First-principles data

PET-OMat-S (machine-learned potential) gives Ru4GeSi (P-6, #174) a C44 of 111.6 GPa.
PET-OMat-S (machine-learned potential) gives AlSc4Y2N7 (R3m, #160) a C44 of 121.6 GPa, a Hill-averaged Poisson ratio of 0.226, a vL (polycrystal) of 8.518 km s⁻¹, a transverse wave speed cT in a polycrystalline solid of 5.068 km s⁻¹ and a Debye temperature derived from elastic moduli of 730.0 K.
PET-OMAD-S (machine-learned potential) predicts that HgRh2Ag4Si (R3m, #160) has a C44 of 20.60 GPa.
Experimentally, unstrained NbC (Fm-3m) has a Poisson's ratio of 0.22 (298 K). Experimentally, unstrained NbC (NaCl type, Fm-3m) has a Debye temperature of 740 K (from elastic constants). Experimentally, unstrained NbC (rock salt, Fm-3m) has a C44 of 150 GPa (single crystal). DFT-PBEsol predicts that NbC (Fm-3m) (on the lattice of HfC) has a C44 of 154.3 GPa, a Hill-averaged Poisson ratio of 0.191, a vL (polycrystal) of 7.833 km s⁻¹, a transverse wave speed cT in a polycrystalline solid of 4.841 km s⁻¹ and a Debye temperature derived from elastic moduli of 690.4 K.
PET-OMat-S (machine-learned potential) gives InGaSb2 (P3m1) a C44 of 17.82 GPa.
MACE-MPA-0 (machine-learned potential) predicts that AlGaCu2O4 (P-3m1, #164) has a C44 of 35.17 GPa.
DFT (LDA) gives Zn2AsBr (P3m1, #156) (remark: doubtful) a C44 of 8.69 GPa and a Hill-averaged Poisson ratio of 0.437.
DFT-PBE predicts that PbKCl3 (Pm-3m, #221) has a C44 of 3.55 GPa, a Hill-averaged Poisson ratio of 0.336, a vL (polycrystal) of 3.224 km s⁻¹, a transverse wave speed cT in a polycrystalline solid of 1.602 km s⁻¹ and a Debye temperature derived from elastic moduli of 160.8 K.
PET-MAD-S 1.6 (machine-learned potential) gives Al2CS (R-3m) a C44 of 81.17 GPa, a Hill-averaged Poisson ratio of 0.175, a vL (polycrystal) of 9.353 km s⁻¹, a transverse wave speed cT in a polycrystalline solid of 5.872 km s⁻¹ and a Debye temperature derived from elastic moduli of 842.3 K.
DFT-PBEsol predicts that cubic caesium germanium chloride has a C44 of 12.39 GPa, a Hill-averaged Poisson ratio of 0.271, a vL (polycrystal) of 3.846 km s⁻¹, a transverse wave speed cT in a polycrystalline solid of 2.156 km s⁻¹ and a Debye temperature derived from elastic moduli of 234.8 K.
PET-OMat-S (machine-learned potential) predicts that SnNb3Zr3Sb (R3, #146) has a C44 of 38.53 GPa, a Hill-averaged Poisson ratio of 0.389, a vL (polycrystal) of 4.297 km s⁻¹, a transverse wave speed cT in a polycrystalline solid of 1.833 km s⁻¹ and a Debye temperature derived from elastic moduli of 225.1 K.
PET-OMat-S (machine-learned potential) predicts that PbSn2Nd (P4/mmm, #123) has a C44 of 21.42 GPa, a Hill-averaged Poisson ratio of 0.377, a vL (polycrystal) of 2.799 km s⁻¹, a transverse wave speed cT in a polycrystalline solid of 1.244 km s⁻¹ and a Debye temperature derived from elastic moduli of 137.1 K.
PET-OMat-S (machine-learned potential) predicts that Nb5As6 (P63/mcm) has a C44 of 65.04 GPa, a Hill-averaged Poisson ratio of 0.287, a vL (polycrystal) of 4.529 km s⁻¹, a transverse wave speed cT in a polycrystalline solid of 2.474 km s⁻¹ and a Debye temperature derived from elastic moduli of 307.6 K.
MACE-MPA-0+D3(BJ) (machine-learned potential) predicts that Mg2Zn4SSe5 (P3m1) has a C44 of 17.32 GPa.
DFT-PBEsol predicts that LiMgP (P4/nmm) has a C44 of 58.72 GPa.
DFT-r2SCAN predicts that Ge3Si2C (I-4m2, #119) has a C44 of 87.88 GPa, a Hill-averaged Poisson ratio of 0.206, a theoretical Vickers hardness (Hv, empirical model) of 11.20 GPa, a vL (polycrystal) of 6.747 km s⁻¹, a transverse wave speed cT in a polycrystalline solid of 4.107 km s⁻¹ and a Debye temperature derived from elastic moduli of 515.3 K.